First-principles data

Task: estimate the PBEsol result for Ge$_{2}$Si (space group I$\bar{4}$m2) (+2% biaxial strain parallel to (001), zero out-of-plane strain).
Answer: energy relative to the unstrained structure 9.025 meV atom⁻¹ and mean in-plane stress σ$_{∥}$ (positive = tensile) 3.244 GPa

Q: What does GFN1-xTB (tight binding) give for a 2D sheet of PtSe$_{2}$ (biaxial in-plane strain ε = -1.5%)?
A: The energy relative to the unstrained structure is 3.860 meV atom⁻¹ and the average in-plane stress (tensile positive) is -1.061 N/m.

Q: What does LDA give for Cu6STe5 (space group Pmm2) (+1.5% biaxial strain in the (001) plane) (remark: doubtful: it includes the strain energy of another functional's geometry)?
A: The energy relative to the unstrained structure is 4.979 meV atom⁻¹.

Q: What does PET-OMAD-S (machine-learned potential) give for ScIn3Al2N6 (space group P3m1) (+4.5% uniaxial strain along [0001], other dimensions held)?
A: The energy relative to the unstrained structure is 22.09 meV atom⁻¹ and the uniaxial stress σ (positive in tension) is 11.32 GPa.

Q: What does MACE-MPA-0 (machine-learned potential) give for Co$_{7}$Cu (space group C2/m) (uniaxial strain ∥ [001]: -0.5%)?
A: The energy relative to the unstrained structure is 0.132 meV atom⁻¹ and the uniaxial stress σ (positive in tension) is -0.756 GPa.

Task: estimate the MACE-MPA-0 (machine-learned potential) result for Pt$_{3}$Zn$_{3}$Sn$_{2}$ (space group Pmm2) (uniaxial strain ∥ [100]: +2%).
Answer: energy relative to the unstrained structure 0.684 meV atom⁻¹ and uniaxial stress σ (positive in tension) 0.651 GPa

Q: What does PBE give for Ga$_{2}$Al$_{2}$GeO$_{8}$ (space group Cm) (under biaxial strain of -0.8% in the (001) plane)?
A: The energy relative to the unstrained structure is 1.581 meV atom⁻¹ and the mean in-plane stress σ$_{∥}$ (positive = tensile) is -2.623 GPa.

Task: estimate the r2SCAN+D3(BJ) result for Ca$_{2}$H$_{2}$ClBr (space group P4mm) (under biaxial strain of -3% in the (001) plane).
Answer: energy relative to the unstrained structure 7.674 meV atom⁻¹ and mean in-plane stress σ$_{∥}$ (positive = tensile) -2.330 GPa